First-principles data

HISS run on a regular Si-O bond near the interface of SiO2 on the polar faces of 4H-SiC (model 4), 1.4 Å into the amorphous SiO2 from interface 1, the Si face, (0001), of 4H-SiC against SiO2, total charge 0, reaction: Si-O + H2O → Si-OH + H-O (remark: one path at one site in one model; not checked against measurements) finished: forward barrier height = 1.61 eV, energy of the transition state relative to the final state = 0.74 eV, energy of the final state relative to the initial state = 0.87 eV
HISS run on an O vacancy near the interface of amorphous Y2O3 on amorphous SiO2, 1.3 Å into the amorphous Y2O3 from interface 1, total charge 0, reaction: among the atoms of the O vacancy + H2, a step that breaks Y-O, Y-H, Y-O and Y-H and forms Y-H, Y-O, Y-H and Y-H (remark: one path at one site in one model; a more direct path may be much lower; an end point may not be fully relaxed; more than one step, with one saddle converged; not checked against measurements) finished: forward barrier height = 1.53 eV
HISS run on an O vacancy near the interface of SiO2 on Si(001) (model 2), 1.4 Å into the Si from interface 1, total charge 0, reaction: Si-Si + H2S → Si-SH + H-Si (remark: one path at one site in one model; may include a change elsewhere in the stack; not checked against measurements) finished: forward barrier height = 1.35 eV, energy of the transition state relative to the final state = 1.96 eV, energy of the final state relative to the initial state = -0.62 eV
HSE06 run on SiO2/Si0.5Ge0.5(001) strained to Si, Si dangling bond (backed by two Si and one Ge, a model of the Pb1 centre) near the interface, 1.0 Å into the Si0.5Ge0.5 from interface 1, total charge 0, reaction: Si• + HF → Si-F + H (remark: one path at one site in one model; a route with other bond changes is lower; the released atom ends up bonded, not free; not checked against measurements) finished: forward barrier height = 1.85 eV, energy of the transition state relative to the final state = 1.57 eV
RPBE run on V_O near the GeO2/Ge(001) interface, 5.1 Å into the amorphous GeO2 from interface 2, total charge 0, reaction: Ge-Ge + a free H atom → Ge• + H-Ge, or a bridge of H (remark: one path at one site in one model; the start was held apart, and is no minimum; a doubtful saddle; may include a change elsewhere in the stack; no saddle lies above both ends; not checked against measurements) finished: forward barrier height = 0.00 eV
HISS run on normally bonded Si-Si pair near the interface between SiO2 and the (001) face of Si0.75Ge0.25 constrained to the Si in-plane lattice parameter, 1.5 Å into the Si0.75Ge0.25 from interface 1, total charge 0, reaction: Si-Si + H2 → Si-H + H-Si (remark: one path at one site in one model; not checked against measurements) finished: forward barrier height = 1.25 eV, energy of the transition state relative to the final state = 1.66 eV, energy of the final state relative to the initial state = -0.41 eV
r²SCAN run on an O vacancy near the interface of amorphous SiO2 on β-Ga2O3(-201), 0.4 Å into the amorphous SiO2 from interface 1, total charge +2, reaction: H in the O vacancy + H on a nearby anion → the vacancy + H2 (remark: one path at one site in one model; an end point may not be fully relaxed; the climb out of an intermediate well exceeds this barrier; more than one step, with one saddle converged; the reactants have a lower arrangement; not checked against measurements) finished: forward barrier height = 0.54 eV
HSE06 run on As_2O≡Ga• centre near the interface of Al2O3 on cation-terminated In0.5Ga0.5As(001), 0.5 Å into the In0.5Ga0.5As from interface 1, the upper cation-terminated (001) face of In0.5Ga0.5As against Al2O3, total charge 0, reaction: among the atoms of Ga• + HCl, a step that breaks As-In, In-O, O-Al and Cl-H and forms In-O, In-Cl, Ga-H and Al-O (remark: one path at one site in one model; a more direct path may be much lower; the reactants have a lower arrangement; not checked against measurements) finished: forward barrier height = 0.23 eV
HSE06 run on O vacancy near the interface of SiO2 on the polar faces of Al0.25Ga0.75N, 5.9 Å into the amorphous SiO2 from interface 1, the metal face, (0001), of Al0.25Ga0.75N against SiO2, total charge 0, reaction: among the atoms of Si-Si + a free H atom, a step that forms Si-H (remark: one path at one site in one model; a more direct path may be much lower; the start was held apart, and is no minimum; a doubtful saddle; no saddle lies above both ends; not checked against measurements) finished: forward barrier height = 0.00 eV
r²SCAN run on near-interface Si dangling bond (back bonds: 2 Si, 1 O) in HfSiO4 on Si(001), 0.6 Å into the Si from interface 2, the lower (001) face of Si against HfSiO4, total charge 0, reaction: Si-Cl + H2O → Si-OH + HCl (remark: one path at one site in one model; more than one step, with one saddle converged; not checked against measurements) finished: forward barrier height = 1.56 eV, energy of the transition state relative to the final state = 0.18 eV
RPBE run on a Si dangling bond (backed by one Ge, one O and one Si) near the interface of HfO2/SiO2 on Si0.5Ge0.5(001) strained to Si, 0.7 Å into the Si0.5Ge0.5 from interface 1, the upper (001) face of Si0.5Ge0.5 against SiO2, total charge 0, reaction: Si-H → bare Si + H in a nearby bond (remark: one path at one site in one model; the same calculation in HSE06 missed its lab check) finished: forward barrier height = 2.91 eV, energy of the transition state relative to the final state = 0.77 eV, energy of the final state relative to the initial state = 2.14 eV
r²SCAN run on normal Al-O bond in the near-interface region of Al2SiO5 on GaN(0001), 1.4 Å into the amorphous Al2SiO5 from interface 1, the Ga face, (0001), of GaN against Al2SiO5, total charge 0, reaction: Al-O + H2 → Al-H + H-O (remark: one path at one site in one model; the bonds that change differ from those named; not checked against measurements) finished: forward barrier height = 2.62 eV, energy of the transition state relative to the final state = 0.58 eV, energy of the final state relative to the initial state = 2.04 eV
RPBE run on unsaturated Si bond on an Si atom bonded to one Ge, one O and one Si near the interface of HfO2/SiO2 on Si0.75Ge0.25(001) with the in-plane lattice constant of Si, 0.6 Å into the Si0.75Ge0.25 from interface 1, the upper (001) face of Si0.75Ge0.25 against SiO2, total charge 0, reaction: Si• + H2O → Si-OH + H (remark: one path at one site in one model; the released atom ends up bonded, not free; an end point may not be fully relaxed; the path dips below its start; not checked against measurements) finished: forward barrier height = 0.37 eV
RPBE run on near-interface Ge dangling bond (back bonds: 2 Ge, 1 O) in Al2O3 on Ge(001), 0.9 Å into the Ge from interface 1, the upper (001) face of Ge against Al2O3, total charge 0, reaction: Ge• + HCl → Ge-Cl + H (remark: one path at one site in one model; the released atom ends up bonded, not free; not checked against measurements) finished: forward barrier height = 0.18 eV
HSE06 run on O vacancy near the interface of SiO2 on the polar faces of GaN, 1.8 Å into the amorphous SiO2 from interface 2, the N face, (000-1), of GaN against SiO2, total charge +1, reaction: H in the O vacancy → the vacancy + H on a nearby anion (remark: one path at one site in one model; not checked against measurements) finished: forward barrier height = 1.38 eV, energy of the transition state relative to the final state = 0.98 eV, energy of the final state relative to the initial state = 0.40 eV
r²SCAN run on oxygen vacancy (V_O) close to the interface between amorphous ZrO2 and amorphous Al2O3, 0.1 Å into the amorphous Al2O3 from interface 1, total charge +2, reaction: H in the O vacancy + H on a nearby anion → the vacancy + H2 (remark: one path at one site in one model; may include a change elsewhere in the stack; not checked against measurements) finished: forward barrier height = 0.22 eV, energy of the transition state relative to the final state = 1.22 eV, energy of the final state relative to the initial state = -1.00 eV
RPBE run on non-defective Hf-O bond near the HfO2-on-Si(001) interface, 1.7 Å into the amorphous HfO2 from interface 1, the upper (001) face of Si against HfO2, total charge 0, reaction: among the atoms of Hf-O + H2O, a step that breaks Si-O, Hf-O and O-H and forms Si-O, Si-O and O-H (remark: one path at one site in one model; a more direct path may be much lower; more than one step, with one saddle converged; not checked against measurements) finished: forward barrier height = 1.48 eV, energy of the transition state relative to the final state = 0.14 eV
RPBE run on O dangling bond (backed by two Al) near the interface of amorphous Al2O3 on monolayer MoS2, 1.7 Å into the amorphous Al2O3 from interface 1, total charge 0, reaction: O-H + H′2 → O-H′ + HH′ (remark: one path at one site in one model; an end point may not be fully relaxed; more than one step, with one saddle converged; the path dips below its start; not checked against measurements) finished: forward barrier height = 0.98 eV
r²SCAN run on an O vacancy near the interface of HfO2 on Ge(001), 1.2 Å into the amorphous HfO2 from interface 1, the upper (001) face of Ge against HfO2, total charge +1, reaction: H in the O vacancy → the vacancy + H on a nearby anion (remark: one path at one site in one model; not checked against measurements) finished: forward barrier height = 0.32 eV
RPBE run on an O vacancy near the interface of amorphous HfO2 on monolayer WSe2, 6.3 Å into the amorphous HfO2 from interface 1, total charge 0, reaction: among the atoms of the O vacancy + H2, a step that breaks Hf-O, Hf-O, Hf-O and Hf-H and forms Hf-H and Hf-O (remark: one path at one site in one model; a more direct path may be much lower; the start was held apart, and is no minimum; the H2 is bound to the site; a doubtful saddle; no saddle lies above both ends; the climb out of an intermediate well exceeds this barrier; more than one step, with one saddle converged; the start differs between HSE06 and r2SCAN; not checked against measurements) finished: forward barrier height = 0.00 eV
HSE06 run on regular Si-N bond near the Si3N4/Si(001) interface, 0.5 Å into the Si from interface 1, total charge 0, reaction: among the atoms of Si-N + HF, a step that breaks F-H and forms Si-F and N-H (remark: one path at one site in one model; a more direct path may be much lower; not checked against measurements) finished: forward barrier height = 0.57 eV, energy of the transition state relative to the final state = 0.69 eV
r²SCAN run on oxygen vacancy (V_O) close to the interface between amorphous La2O3 and amorphous SiO2, 1.2 Å into the amorphous SiO2 from interface 1, total charge 0, reaction: Si-Si + H2 → Si-H + H-Si (remark: one path at one site in one model; may include a change elsewhere in the stack; not checked against measurements) finished: forward barrier height = 2.17 eV, energy of the transition state relative to the final state = 2.56 eV, energy of the final state relative to the initial state = -0.39 eV
r2SCAN+rVV10 run on near-interface Ga dangling bond backed by three N, Al2O3 on Al0.25Ga0.75N(0001), 0.9 Å into the Al0.25Ga0.75N from interface 1, the Ga face, (0001), of Al0.25Ga0.75N against Al2O3, total charge 0, reaction: among the atoms of Ga-F + H2O, a step that breaks Ga-F, O-Al, Al-F and O-H and forms O-H, Al-O and Al-F (remark: one path at one site in one model; a more direct path may be much lower; the reactants have a lower arrangement; not checked against measurements) finished: forward barrier height = 0.87 eV
HSE06 run on an O vacancy near the interface of monoclinic HfO2(001) on amorphous SiO2, 0.5 Å into the monoclinic HfO2 from interface 2, total charge 0, reaction: the O vacancy + H2 → 2 H on its cations (remark: one path at one site in one model; the start is hardly a minimum; not checked against measurements) finished: forward barrier height = 0.02 eV, energy of the final state relative to the initial state = -2.39 eV
HSE06 run on C_3≡C• dangling bond near the interface of SiO2 on diamond(111), 0.7 Å into the diamond from interface 2, total charge 0, reaction: C• + H2 → C-H + H (remark: one path at one site in one model; not checked against measurements) finished: forward barrier height = 0.46 eV, energy of the transition state relative to the final state = 0.52 eV, energy of the final state relative to the initial state = -0.06 eV
r²SCAN run on oxygen vacancy (V_O) close to the interface between amorphous La2O3 and amorphous HfO2, 2.3 Å into the amorphous HfO2 from interface 1, total charge +1, reaction: H in the O vacancy → the vacancy + H on a nearby anion (remark: one path at one site in one model; not checked against measurements) finished: forward barrier height = 3.53 eV, energy of the transition state relative to the final state = 0.18 eV, energy of the final state relative to the initial state = 3.36 eV
r²SCAN run on N vacancy near the interface of Si3N4 on the polar faces of Al0.25Ga0.75N, 0.8 Å into the Al0.25Ga0.75N from interface 2, the N face, (000-1), of Al0.25Ga0.75N against Si3N4, total charge +2, reaction: H in the N vacancy → the vacancy + H on a nearby anion (remark: one path at one site in one model; not checked against measurements) finished: forward barrier height = 1.82 eV, energy of the transition state relative to the final state = 3.29 eV, energy of the final state relative to the initial state = -1.48 eV
RPBE run on oxygen vacancy (V_O) close to the interface between amorphous Hf0.5Zr0.5O2 and amorphous SiO2, 0.3 Å into the amorphous Hf0.5Zr0.5O2 from interface 1, total charge 0, reaction: the O vacancy + H2 → 2 H on its cations (remark: one path at one site in one model; the H2 is bound to the site; the reactants have a lower arrangement; not checked against measurements) finished: forward barrier height = 0.15 eV, energy of the final state relative to the initial state = -0.95 eV
r2SCAN+rVV10 run on a regular Al-Sn bond near the interface of amorphous Al2O3 on SnO(001), 0.7 Å into the SnO from interface 1, total charge 0, reaction: Al-Sn + HCl → Al-Cl + H-Sn (remark: one path at one site in one model; not checked against measurements) finished: forward barrier height = 1.09 eV, energy of the transition state relative to the final state = 0.70 eV, energy of the final state relative to the initial state = 0.40 eV
HSE06 run on regular O atom near the interface of amorphous SiO2 on rutile SnO2(101), 0.3 Å into the rutile SnO2 from interface 1, total charge +1, reaction: O-H → H on another O, sought towards the channel's middle (remark: one path at one site in one model; the reactants have a lower arrangement; not checked against measurements) finished: forward barrier height = 0.37 eV, energy of the final state relative to the initial state = -0.82 eV
RPBE run on regular Si-N bond near the Si4O5N2/Si(001) interface, 0.9 Å into the Si from interface 1, total charge 0, reaction: Si-N + H2 → Si-H + H-N (remark: one path at one site in one model; not checked against measurements) finished: forward barrier height = 1.31 eV, energy of the transition state relative to the final state = 1.89 eV, energy of the final state relative to the initial state = -0.58 eV
r²SCAN run on oxygen vacancy (V_O) close to the interface of ZnO(11-20) with amorphous Al2O3, 2.3 Å into the ZnO from interface 1, total charge +2, reaction: H in the O vacancy + H on a nearby anion → the vacancy + H2 (remark: one path at one site in one model; the H2 is bound to the site; not checked against measurements) finished: forward barrier height = 1.09 eV